*RuCl₄ → *RuCl₃ + *Cl on CH₃*-precovered Ru(0001), 5.9 CH₃* nm⁻², A = 1.02 nm² | rev-vdW-DF2 (remark: this method missed its lab check on clean surfaces' barriers; the saddle has no imaginary mode on a rigid slab; the layer rearranges into a higher form than its reference, and a lower one may exist) | activation energy (Ea) relative to the adsorbed reactant state: 0.27 eV | apparent activation energy relative to the gas-phase reactant: -4.02 eV | ΔETS relative to the clean surface (gas-phase reference for both): 1.90 eV